Q: What does PET-MAD-S 1.6 (machine-learned potential) give for NaLiCaMgBr6 (space group R3)?
A: The Hill shear modulus is 12.36 GPa, the Young's modulus (Voigt–Reuss–Hill average) is 31.71 GPa, the second-order elastic constant C11 is 37.94 GPa, the second-order elastic constant C12 is 14.55 GPa, the second-order elastic constant C13 is 18.30 GPa and the second-order elastic constant C33 is 42.05 GPa.